{"compound": "Zn-doped 4H-SiC (P6₃mc, 3.0×10²¹ cm⁻³, 6.25% of Si sites substituted)", "system": "neutral dopant in a periodic supercell, hexagonal site with 4 C neighbors, undoped r2SCAN lattice parameters, 3m site symmetry, without SOC", "method": "TASK on r²SCAN geometries", "remark": "not checked against measurements; another form is close in energy, and other methods may prefer it; its carriers are neither clearly free nor bound", "host-core-aligned shift of the conduction band minimum (CBM) with doping [eV]": 0.297, "spectral weight retained by the conduction band edge [%]": 92, "CBM weight on Zn [%]": 2.5, "minority-minus-majority spin splitting of the conduction band minimum (CBM) [eV]": 0.013}
{"compound": "Tl-doped 3C-SiC (F-43m) with 6.25% of the Si sites substituted (3.0×10²¹ cm⁻³)", "system": "non-SOC calculation, ordered array of neutral impurities, host at its undoped r2SCAN lattice constants", "method": "TASK on r²SCAN geometries", "remark": "not checked against measurements; its carriers are neither clearly free nor bound", "host-core-aligned shift of the conduction band minimum (CBM) with doping [eV]": 0.341, "spectral weight retained by the conduction band edge [%]": 88, "CBM weight on Tl [%]": 6.4}